First-principles data

compound  case  method  remark  result
clean monoclinic ZrO2(-111) surface  surface O atom (bonded to 3 Zr, and to Zr of the adsorbate; 0.3 Å below the adsorbate-free surface's top heavy atom) beside intact adsorbed ZrCp(NMe2)3, coverage 0.75 per nm²  PBEsol ΔSCF on r²SCAN+rVV10 geometries  its lab check passed, but had no case like this  core-level O 1s binding energy (from the vacuum level of the adsorbate-free surface, calibrated to one measured line) 535.55 eV; core-level O 1s binding-energy shift (relative to the substrate's own line) 0.21 eV
hydroxyl-covered (0001) face of alpha-Al2O3 bearing 15.3 bridged OH groups per square nanometre  O atom (in a molecule with no bond to the surface; bonded to H and C; donating an H bond to O) of intact adsorbed EtCOOH, coverage 0.73 per nm²  r²SCAN ΔSCF on r²SCAN+rVV10 geometries  -  core-level O 1s binding energy (from the vacuum level of the adsorbate-free surface, calibrated to one measured line) 537.51 eV; core-level O 1s binding-energy shift (relative to the substrate's own line) 3.27 eV; initial-state part of the O 1s shift (relative to the substrate's own line) 2.49 eV; final-state (screening) part of the O 1s shift (relative to the substrate's own line) 0.78 eV
hydroxylated (0001) surface of wurtzite ZnO with 5.6 bridging OH groups per nm²  surface O atom (bonded to H and Zn, and to Si of the adsorbate; donating an H bond to O; 0.6 Å above the adsorbate-free surface's top heavy atom) beside intact adsorbed Si2H6, coverage 0.92 per nm²  HSE06 ΔSCF on r²SCAN+rVV10 geometries  its lab check passed, but had no case like this; the slab has an unscreened polarization field; the slab's own field lowers the top's lines by roughly 0.2 eV against the substrate's; at best metastable, as a reacted form is lower; a bond of the surface opens  core-level O 1s binding energy (from the vacuum level of the adsorbate-free surface, calibrated to one measured line) 534.68 eV; core-level O 1s binding-energy shift (relative to the substrate's own line) 1.56 eV
OH-terminated α-cristobalite SiO2(101) bearing 4.9 single Si–OH groups per square nanometer  surface O atom (bonded to H and Si, and to Hf of the adsorbate; level with the adsorbate-free surface's top heavy atom) beside the adsorbed product of the step O-Hf(NEt2)3* + H2S → O-Hf(NEt2)2(SH)* + HNEt2 (earlier: Hf(NEt2)4 binds at O-H and loses NEt2 as HNEt2), coverage 0.61 per nm²  HSE06 ΔSCF on r²SCAN+rVV10 geometries  its lab check passed, but had no case like this; the product may have lower forms  core-level O 1s binding energy (from the vacuum level of the adsorbate-free surface, calibrated to one measured line) 538.87 eV; core-level O 1s binding-energy shift (relative to the substrate's own line) 0.92 eV
bare monoclinic HfO2(001)  surface O atom (bonded to 2 Hf, and to Cl of the adsorbate; 0.1 Å above the adsorbate-free surface's top heavy atom) beside reacted Cl2 (split into Cl (on Hf) and Cl (on O)), coverage 0.95 per nm²  PBEsol ΔSCF on r²SCAN+rVV10 geometries  its lab check passed, but had no case like this; the surface is metastable, as it has a lower form; other products may be lower; less sure, as electrons probably drifted into a level that the hole pulls down  core-level O 1s binding energy (from the vacuum level of the adsorbate-free surface, calibrated to one measured line) 538.10 eV; core-level O 1s binding-energy shift (relative to the substrate's own line) 1.92 eV